Simulation summary

With transition-state theory on rev-vdW-DF2//r²SCAN+rVV10, we obtain for aniline adsorbed on bare a-Al2O3 (supercell area 1.11 nm², p_gas = 10 Pa) (remark: this method missed its lab check on desorption; one patch of a glass that a learned potential made) a log10 of the equilibrium fractional coverage by the intact molecule, ignoring reactions (250 °C) of -0.1.